Calculations on an interstitial N atom in monoclinic Ga2O3 (charge state 0, 1 unpaired electron, isotropic average) with HSE06 (partly with r²SCAN force constants) + T-matrix and Boltzmann transport (remark: the same calculation in r2SCAN missed its lab check; leaves out scattering by the defect's spin or reorientation) yield a threshold defect concentration (lowering the lattice thermal conductivity at 300 K by 10%) of 9.6e+19 cm⁻³.
Calculations on an Y-on-Zn substitution in GaInZnO4 (R3m, No. 160) (ordered structure, charge state +1, phonon-carrier scattering neglected, directionally averaged) with r²SCAN + T-matrix and Boltzmann transport (remark: this method missed its lab check on dopants that give free carriers; the defect's scattering is probably a little low; the real, disordered material conducts heat much less well) yield a threshold defect concentration (lowering the lattice thermal conductivity at 300 K by 50%) of 8e+20 cm⁻³.
Calculations on Pt on Zn's site in wurtzite ZnO (P63mc) (neutral, 2 unpaired electrons, Pt relaxed off the site, averaged over directions) with r²SCAN + T-matrix and Boltzmann transport (remark: this method missed its lab check; leaves out scattering by the defect's spin or reorientation; rough, as an atom is too loosely held to be harmonic) yield a threshold defect concentration (lowering the lattice thermal conductivity at 300 K by 10%) of 5.8e+18 cm⁻³ and a threshold defect concentration (lowering the lattice thermal conductivity at 300 K by 50%) of 9e+19 cm⁻³.
Calculations on an interstitial As atom in 4H-SiC (polytype 4H, defect charge +5, excl. free-carrier scattering, directional avg.) with HSE06 (partly with r²SCAN force constants) + T-matrix and Boltzmann transport (remark: the same calculation in r2SCAN missed its lab check on dopants that give free carriers; the defect's scattering is probably a little low; from a small supercell, whose images affect the defect strongly) yield a threshold defect concentration (lowering the lattice thermal conductivity at 300 K by 10%) of 2.9e+18 cm⁻³ and a threshold defect concentration (lowering the lattice thermal conductivity at 300 K by 50%) of 4.4e+19 cm⁻³.
Calculations on Cr on Sn's site in rutile SnO2 (P42/mnm) (neutral, 2 unpaired electrons, averaged over directions) with HSE06 (partly with r²SCAN force constants) + T-matrix and Boltzmann transport (remark: the same calculation in r2SCAN missed its lab check; leaves out scattering by the defect's spin or reorientation) yield a threshold defect concentration (lowering the lattice thermal conductivity at 300 K by 10%) of 5.6e+19 cm⁻³ and a threshold defect concentration (lowering the lattice thermal conductivity at 300 K by 50%) of 8e+20 cm⁻³.
Calculations on a Cr-on-B substitution in zincblende BP (F-43m, No. 216) (q = -1, without phonon-carrier scattering) with HSE06 (partly with r²SCAN force constants) + T-matrix and Boltzmann transport (remark: the same calculation in r2SCAN missed its lab check on dopants that give free carriers; from a small supercell, whose images affect the defect strongly) yield a threshold defect concentration (lowering the lattice thermal conductivity at 300 K by 10%) of 1.4e+18 cm⁻³ and a threshold defect concentration (lowering the lattice thermal conductivity at 300 K by 50%) of 3.2e+19 cm⁻³.
Calculations on a Se substitutional in cubic diamond (C) (q = +1, 1 unpaired spin, without phonon-carrier scattering) with r²SCAN + T-matrix and Boltzmann transport (remark: this method missed its lab check on dopants that give free carriers; leaves out scattering by the defect's spin or reorientation) yield a threshold defect concentration (lowering the lattice thermal conductivity at 300 K by 10%) of 7.1e+17 cm⁻³ and a threshold defect concentration (lowering the lattice thermal conductivity at 300 K by 50%) of 1.1e+19 cm⁻³.
With r²SCAN + T-matrix and Boltzmann transport, we obtain for interstitial H in zinc-blende GaSb (F-43m) (charge +1, no free-carrier scattering) (remark: this method missed its lab check on dopants that give free carriers; the defect's scattering is probably a little low; rough, as an atom is too loosely held to be harmonic) a threshold defect concentration (lowering the lattice thermal conductivity at 300 K by 10%) of 2.1e+19 cm⁻³ and a threshold defect concentration (lowering the lattice thermal conductivity at 300 K by 50%) of 3.6e+20 cm⁻³.
Calculations on interstitial B in zinc-blende InAs (F-43m) (charge +1, no free-carrier scattering) with r²SCAN + T-matrix and Boltzmann transport (remark: this method missed its lab check on dopants that give free carriers; the defect's scattering is probably a little low; the host's gap nearly or wholly closes in this functional) yield a threshold defect concentration (lowering the lattice thermal conductivity at 300 K by 10%) of 2.3e+18 cm⁻³ and a threshold defect concentration (lowering the lattice thermal conductivity at 300 K by 50%) of 5.9e+19 cm⁻³.
Calculations on a Ga-on-Be substitution in bromellite (BeO) (-1 charge state, excluding phonon scattering by free carriers, isotropic average) with r²SCAN + T-matrix and Boltzmann transport (remark: this method missed its lab check on dopants that give free carriers; the defect's scattering is probably a little low) yield a threshold defect concentration (lowering the lattice thermal conductivity at 300 K by 10%) of 3.4e+18 cm⁻³ and a threshold defect concentration (lowering the lattice thermal conductivity at 300 K by 50%) of 3.9e+19 cm⁻³.
Calculations on a vanadium-on-In substitution in InN (+2 charge state, excluding phonon scattering by free carriers, isotropic average) with r²SCAN + T-matrix and Boltzmann transport (remark: this method missed its lab check on dopants that give free carriers; the defect's scattering is probably a little low; the change in the bonds probably reaches beyond the atoms calculated) yield a threshold defect concentration (lowering the lattice thermal conductivity at 300 K by 10%) of 4.9e+18 cm⁻³ and a threshold defect concentration (lowering the lattice thermal conductivity at 300 K by 50%) of 9.8e+19 cm⁻³.
With PBEsol (partly with r²SCAN force constants) + T-matrix and Boltzmann transport, we obtain for a Gd-on-In substitution in bixbyite In2O3 (neutral defect on the C2 indium site) (remark: the same calculation in r2SCAN missed its lab check) a threshold defect concentration (lowering the lattice thermal conductivity at 300 K by 10%) of 2.1e+20 cm⁻³.
Calculations on a Bi-on-Si substitution in beta-Si3N4 (P6_3/m, No. 176) (Bi relaxed into a vacancy–Bi_i-like complex with q = -1, phonon–electron scattering omitted, directional avg.) with PBEsol (partly with r²SCAN force constants) + T-matrix and Boltzmann transport (remark: the same calculation in r2SCAN missed its lab check on dopants that give free carriers; the defect's scattering is probably a little low; this method makes the pure crystal's conductivity far too high; a defect's relative effect may be much too large) yield a threshold defect concentration (lowering the lattice thermal conductivity at 300 K by 10%) of 1.8e+18 cm⁻³ and a threshold defect concentration (lowering the lattice thermal conductivity at 300 K by 50%) of 2.8e+19 cm⁻³.
Calculations on an interstitial As atom in GaP (q = -1, without phonon-carrier scattering) with HSE06 (partly with r²SCAN force constants) + T-matrix and Boltzmann transport (remark: the same calculation in r2SCAN missed its lab check on dopants that give free carriers; the defect's scattering is probably a little low; from a small supercell, whose images affect the defect strongly) yield a threshold defect concentration (lowering the lattice thermal conductivity at 300 K by 10%) of 4.5e+17 cm⁻³ and a threshold defect concentration (lowering the lattice thermal conductivity at 300 K by 50%) of 9.6e+18 cm⁻³.
With HSE06 (partly with r²SCAN force constants) + T-matrix and Boltzmann transport, we obtain for Sb on Zn's site in ZnTe (F-43m) (charge +1, no free-carrier scattering) (remark: the same calculation in r2SCAN missed its lab check on dopants that give free carriers; the defect's scattering is probably a little low; from a small supercell, whose images affect the defect strongly) a threshold defect concentration (lowering the lattice thermal conductivity at 300 K by 10%) of 9.3e+17 cm⁻³ and a threshold defect concentration (lowering the lattice thermal conductivity at 300 K by 50%) of 4.1e+19 cm⁻³.
With HSE06 (partly with r²SCAN force constants) + T-matrix and Boltzmann transport, we obtain for an Au-on-Hf substitution in monoclinic HfO2 (P2_1/c, No. 14) (Au relaxed into a vacancy–Au_i-like complex with q = -3, phonon–electron scattering omitted, directional avg.) (remark: the same calculation in r2SCAN missed its lab check on dopants that give free carriers; the defect's scattering is probably a little low; the host's anharmonic force constants fit less well than usual) a threshold defect concentration (lowering the lattice thermal conductivity at 300 K by 10%) of 1.3e+19 cm⁻³ and a threshold defect concentration (lowering the lattice thermal conductivity at 300 K by 50%) of 2.2e+20 cm⁻³.
Calculations on an interstitial Ru atom in Si (charge-neutral, N↑ − N↓ = 2) with PBEsol (partly with r²SCAN force constants) + T-matrix and Boltzmann transport (remark: the same calculation in r2SCAN missed its lab check; leaves out scattering by the defect's spin or reorientation; from a small supercell, whose images affect the defect strongly) yield a threshold defect concentration (lowering the lattice thermal conductivity at 300 K by 10%) of 3e+18 cm⁻³ and a threshold defect concentration (lowering the lattice thermal conductivity at 300 K by 50%) of 6.4e+19 cm⁻³.
Calculations on a Mg-on-Si substitution in zincblende Ge0.5Si0.5 (F-43m, No. 216) (ordered configuration, charge state 0, spin S = 2/2) with HSE06 (partly with r²SCAN force constants) + T-matrix and Boltzmann transport (remark: the same calculation in r2SCAN missed its lab check; leaves out scattering by the defect's spin or reorientation; the change in the bonds probably reaches beyond the atoms calculated; rough, as its electronic state depends on the k-points; the real, disordered material conducts heat much less well) yield a threshold defect concentration (lowering the lattice thermal conductivity at 300 K by 10%) of 1.6e+18 cm⁻³ and a threshold defect concentration (lowering the lattice thermal conductivity at 300 K by 50%) of 3.2e+19 cm⁻³.